Simulation summary

crystal & symmetry & case & theory & remark & electron effective mass m* [mₑ] & measured \\
\hline
GeSi$_2$N$_4$ & Cc, monoclinic & -2% isotropic strain within the (001) plane & PBEsol & - & 0.99 & - \\
AgLiNb$_2$O$_6$ & R3, rhombohedral & - & mBJ & doubtful & 2.03 & - \\
InGaO$_3$ & R32, rhombohedral & +2.4% isotropic strain within the (0001) plane & PBE & - & 0.14 & - \\
WMoS$_3$Se & Cm, monoclinic & +3% isotropic strain within the (100) plane & r2SCAN+rVV10 & - & 0.49 & - \\
ordered Hf$_{0.75}$Zr$_{0.25}$Se$_2$ & C2/m, monoclinic & -2% isotropic strain within the (100) plane & r2SCAN+rVV10 & doubtful & 0.40 & - \\
CaZn3O4 & I-42m & +0.5% uniaxial strain along [100] & r²SCAN & - & 0.28 & - \\
Cu2Cd3Sn3O8 & C2 & - & PBE+D3 & - & 0.52 & - \\
tungsten triselenide & P4/ncc, tetragonal & -1% isotropic strain within the (001) plane & PBE+D3(BJ) & - & 0.30 & - \\
LuInGaAlO$_6$ & Cm, monoclinic & - & PBEsol & - & 0.28 & - \\
ordered Ga$_{0.5}$Al$_{0.5}$N & P3m1, trigonal & +0.75% isotropic strain within the (11$\bar{2}$0) plane & r²SCAN & - & 0.24 & - \\
In2Si2O7 & C2/m & +1% biaxial strain in the (001) plane & mBJ & - & 0.44 & - \\
Ruddlesden-Popper distrontium titanate & I4/mmm, tetragonal & under 6 GPa & GLLB-SC & doubtful & 0.75 & - \\
MnNiF$_4$ & Cmmm, orthorhombic & - & PBEsol & doubtful & 2.38 & - \\
KAg2PS4 & I-42m & +2% biaxial strain in the (100) plane & PBE & - & 0.24 & - \\
ordered MgS$_{0.75}$Te$_{0.25}$ & Pm, monoclinic & +2.25% uniaxial deformation along [010], cell otherwise fixed & r²SCAN & - & 0.26 & - \\
AlBN2 & Cm & +3% uniaxial strain along [010] & PBEsol & - & 0.77 & - \\
SrZn2P2 & P-3m1 & +1.5% shear strain between [11-20] and [0001] & PBEsol & doubtful & 0.32 & - \\
Li$_2$AgH$_3$ & C2/m, monoclinic & - & BLYP & - & 0.18 & - \\
MgCd3S2Se2 & Cm & -2% biaxial strain in the (001) plane & PW91 & - & 0.13 & - \\
CSi$_3$O$_8$ & P3m1, trigonal & - & r2SCAN+rVV10 & - & 0.59 & - \\
beta-trisilicon tetranitride & P6$_3$/m, hexagonal & +1% isotropic strain within the (10$\bar{1}$0) plane & PBEsol & - & 0.50 & Si3N4 (amorphous): electron mass 0.5 m_e (film, approximate value) \\
Sr2SeSO2 & Cc & +3% biaxial strain in the (001) plane & PBE+D4 & - & 0.77 & - \\
In$_2$AlAs$_3$ & Pm, monoclinic & ε_[100] = +1.2%, uniaxial & PBE & doubtful: the gap is so narrow that the bands may be inverted & 0.02 & - \\
delafossite YCuO$_2$ & R$\bar{3}$m, rhombohedral & under 1.5 GPa & PBEsol & - & 0.64 & - \\
Cu3NbSe3S & R3m & +2% biaxial strain in the (11-20) plane & r²SCAN & - & 1.10 & - \\
tetragonal barium metatitanate & P4mm, tetragonal & with the lattice vectors of PbTiO$_3$ & rev-vdW-DF2 & - & 0.61 & unstrained BaTiO3 (P4mm): electron mass 6.5 m_e \\
BaCaZr2O6 & Cmmm & - & PBEsol & - & 0.51 & - \\
SnPtS$_4$ & P$\bar{3}$m1, trigonal & - & PBEsol & - & 0.40 & - \\
ordered Zr$_{0.25}$Ti$_{0.75}$O$_2$ & P2, monoclinic & ε_[001] = -0.8%, uniaxial & SCAN & doubtful & 4.08 & - \\
PbGe$_3$SSe$_3$ & Pm, monoclinic & - & PBEsol & - & 0.31 & - \\
Be3HgS2Te2 & R3m & - & PBE & - & 0.21 & - \\
ordered MgSe$_{0.75}$Te$_{0.25}$ & P3m1, trigonal & - & PBEsol+D3 & - & 0.18 & - \\